Within DFT (r2SCAN), the Σ3 (112)[1-10] symmetric tilt CSL boundary in CsCl-type NiAl with Al substituted by Sn (ground-state solute position, one solute per 0.80 nm² of boundary) is found to have a shortest Sn–Ni interatomic distance involving the solute of 2.54 Å, a shortest Sn–Al interatomic distance involving the solute of 2.95 Å, a Q_Bader(Sn solute) of 0.13 e and a Voronoi volume VV of solute Sn of 13.3 Å^3.